Calculated properties

1. rhombohedral Be2(BO3)F [R-3c, no. 167]: DFT (r2SCAN) net magnetic moment 0.0 μB per atom
2. Li3Sn [R-3m]: DFT (PBE) net magnetic moment 0.0 μB per atom
3. tetragonal Rb2SeCl2F4 [I4/mmm, no. 139]: DFT (r2SCAN) net magnetic moment 0.0 μB per atom
4. tetragonal RbICl4 [I4/mcm, no. 140]: DFT (PBE) net magnetic moment 0.0 μB per atom
5. tetragonal CaMnSn [P4/nmm, no. 129]: DFT (r2SCAN) net magnetic moment 0.0 μB per atom
6. monoclinic Y4Ag4O9 [Pm, no. 6]: DFT (r2SCAN) net magnetic moment 0.0 μB per atom
7. rhombohedral Au3ScCl6 [R-3c, no. 167]: r2SCAN+rVV10 net magnetic moment 0.0 μB per atom
8. tetragonal FeF5 [I4/m, no. 87]: r2SCAN+U net magnetic moment 0.6 μB per atom
9. orthorhombic MnFeO2 [Pmc2_1, no. 26]: r2SCAN+U net magnetic moment 0.2 μB per atom
10. hexagonal RbNiO3 [P6_3/mmc, no. 194]: r2SCAN+U net magnetic moment 0.2 μB per atom
11. BaNiTeO6 [P312]: r2SCAN+rVV10 net magnetic moment 0.0 μB per atom
12. cubic TiCoRhGe [F-43m, no. 216]: DFT (r2SCAN) net magnetic moment 0.5 μB per atom
13. AgCNO [Cmcm]: r2SCAN+D4 net magnetic moment 0.0 μB per atom
14. AgFe2OCl5 [Cm]: r2SCAN+U+rVV10 net magnetic moment 0.0 μB per atom
15. orthorhombic MoMn2Al2Si4 [C222, no. 21]: DFT (r2SCAN) net magnetic moment 0.0 μB per atom
16. gamma-vanadium dihydride: DFT (r2SCAN) net magnetic moment 0.0 μB per atom